According to r²SCAN molecular dynamics, the recoil ejection of Cl from the surface of α-quartz SiO₂ (0001) face, 9.7 geminal silanols per square nanometre, after adding 4.2 HCl units per square nanometre (kick along the outward normal to the Cl atom, which has no covalent bonds to the surface and lies 1.03 Å below the highest atom, 1.44 nm² cell at 0 K) (remark: not checked against measurements) has an estimated kinetic energy of outward center-of-mass motion of escaped HCl for a recoil of 3.45 eV of 1.02 eV, an estimated kinetic energy of outward center-of-mass motion of escaped HCl for a recoil of 4.901 eV of 1.76 eV and an estimated kinetic energy of outward center-of-mass motion of escaped ClH(OH₂) for a recoil of 8.168 eV of 3.65 eV.